DFT results

Crystal, Symmetry, System, Method, Remark, Result
B2Te5 (1 0 0), "I4/m, #87", film thickness 7.6 Å, r2SCAN, -, theoretical electronic band gap 1.04 eV
ordered Hf0.25Zr0.75O2, "Immm, #71", "Pd dopant on a Zr site (PdZr) (site 1 of 2), 1 in every 6 substituted", HSE06@PBE, doubtful, theoretical widest gap in the density of states around EF 2.596 eV
Al3Sb2P (1 0 0), "I-4m2, #119", film thickness 6.4 Å, PBE, -, surface energy γ 0.63 J/m2
PtNiGeSi (1 1 0), "P4mm, #99", film thickness 4.7 Å, PBE, -, DOS near EF (about ±0.2 eV) 0.253 states/eV per atom
In6N2As3Sb, "P3m1, #156", "neutral vacancy on the N sublattice (VN) (site 2 of 2), 36-atom cell, μi = μi(pure element)", MACE-MPA-0 (machine-learned potential), -, E_f -0.75 eV
In2Ga2P3As, "Amm2, #38", -, PBEsol, -, cell parameter a 4.033 Å; b lattice parameter 8.041 Å; unit cell dimension c 11.49 Å; crystallographic density Dx 4.787 g/cm^3; mean nearest-neighbor separation 2.430 Å; mean separation ⟨d⟩ between indium and its 4 closest neighbors 2.544 Å
platinum (0 0 1), "Fm-3m, #225", film thickness 13.9 Å, WC, -, DOS near EF (about ±0.2 eV) 1.973 states/eV per atom
lithium tetraselenophosphate, "I-42m, #121", -, PBE+D3(BJ), -, directional harmonic mean hole mass ⟨1/mh*⟩⁻¹ 0.882 m₀
chalcopyrite CdGeAs2, I-42d, "Sn substituting for Ge, 1 in 8", PET-OMAD-S (machine-learned potential), -, substitution energy E_sub -0.06 eV
AuCu I (1 1 0), -, film thickness 12.3 Å, PBE, doubtful, DOS near EF (about ±0.2 eV) 0.265 states/eV per atom
VPt2Si3, Pmc21, -, r2SCAN, -, DOS near EF (about ±0.4 eV) 0.289 states/eV per atom
LiAuAsCl, "Pmmn, #59", "neutral antisite Au on the Cl sublattice (AuCl), 32-atom cell, μi = μi(pure element)", PBE+D3, doubtful: it includes the strain energy of another functional's geometry, E_f 2.96 eV